1. Bi2CoRhO6 (space group P21/c): r2SCAN+U states at the Fermi level 0.25 per eV per atom
2. Cu₅Sn (space group F4̄3m, No. 216): DFT (r2SCAN) states at the Fermi level 0.41 per eV per atom
3. Zr5Au3 (space group P4/mmm): DFT (r2SCAN) states at the Fermi level 0.60 per eV per atom
4. CoIrLaSn₂ (space group P4/nmm, No. 129): DFT (r2SCAN) states at the Fermi level 0.51 per eV per atom